Calculated properties

| crystal | space group | method | result | measured |
|---|---|---|---|---|
| Hf9Se | P-6m2 | r2SCAN | density ρ 12.73 g/cm³; energy above the convex hull of competing phases 43 meV/atom; cohesive energy 6.21 eV atom⁻¹; DOS(E_F) 0.54 per eV per atom | - |
| trigonal Ti2MgN | P-3m1, no. 164 | r2SCAN | density ρ 3.82 g/cm³; energy above the convex hull of competing phases 48 meV/atom; cohesive energy 5.01 eV atom⁻¹; DOS(E_F) 0.66 per eV per atom | - |
| monoclinic Fe2BaSe2S2 | C2/m, no. 12 | r2SCAN | density ρ 4.52 g/cm³; energy above the convex hull of competing phases 5 meV/atom; cohesive energy 4.28 eV atom⁻¹ | - |
| cubic AlRbO2 | Fd-3m, no. 227 | PBE | density ρ 3.59 g/cm³; energy above the convex hull of competing phases 17 meV/atom; cohesive energy 5.10 eV atom⁻¹ | - |
| monoclinic TcOsI4Cl2 | C2/m, no. 12 | r2SCAN+rVV10 | density ρ 5.87 g/cm³; energy above the convex hull of competing phases 118 meV/atom; cohesive energy 3.23 eV atom⁻¹ | - |
| orthorhombic AlLiS2 | Pna21, no. 33 | r2SCAN+rVV10 | density ρ 2.07 g/cm³; cohesive energy 4.35 eV atom⁻¹ | - |
| monoclinic Ru2O5 | C2/c, no. 15 | r2SCAN | density ρ 6.33 g/cm³; energy above the convex hull of competing phases -4 meV/atom; cohesive energy 4.86 eV atom⁻¹; DOS(E_F) 0.05 per eV per atom | - |
| tetragonal Al3Cu2AsSe4 | P-4m2, no. 115 | r2SCAN | density ρ 4.55 g/cm³; cohesive energy 3.87 eV atom⁻¹ | - |
| tetragonal Os2MgSi | P4/mmm, no. 123 | PBE | density ρ 12.68 g/cm³; cohesive energy 5.77 eV atom⁻¹; DOS(E_F) 0.83 per eV per atom | - |
| orthorhombic Ag3LiO2 | Ibam, no. 72 | r2SCAN | density ρ 7.18 g/cm³; energy above the convex hull of competing phases -26 meV/atom; cohesive energy 3.31 eV atom⁻¹ | density = 7.04 g/cm³ |
| monoclinic ReMn3Mg2O8 | C2/m, no. 12 | r2SCAN | density ρ 5.56 g/cm³; energy above the convex hull of competing phases 85 meV/atom; cohesive energy 5.26 eV atom⁻¹ | - |
| monoclinic CrFeLi2O4 | P2/c, no. 13 | r2SCAN+U | density ρ 4.43 g/cm³; energy above the convex hull of competing phases 25 meV/atom | - |